Simulation summary

With r²SCAN with HSE06's shift, we obtain for a-Te-Se-Ge-Sb (24 at.% Se, 11 at.% Ge and 9 at.% Sb, balance Te) (remark: a learned potential made the glass; this method failed a lab check: Tauc gap, between like materials) a calculated Tauc optical gap of 0.733 eV.